At the PBE level, marcasite-type OsSb$_{2}$ (remark: doubtful) shows a mean high-frequency relative permittivity of 21.87.

At the PBEsol level, InP (remark: doubtful) shows a mean high-frequency relative permittivity of 12.41 and a polarization-averaged long-wavelength refractive index of 3.523. Experiment gives InP (F-43m) an electronic permittivity of 9.61 (zincblende, from oscillator fit, infrared reflectance) and a refractive index of 3.22 (at 1239 nm).

At the r²SCAN+D3(BJ) level, Mg$_{2}$CdZn$_{3}$O$_{6}$ (Cm) (uniaxially strained by -2.25% along [001]) shows a mean high-frequency relative permittivity of 3.876 and a polarization-averaged long-wavelength refractive index of 1.969.

According to PBE+D3(BJ), LiInO$_{2}$ (P4/nmm) (under biaxial strain of +0.75% in the (001) plane) (remark: doubtful) has a mean high-frequency relative permittivity of 4.614.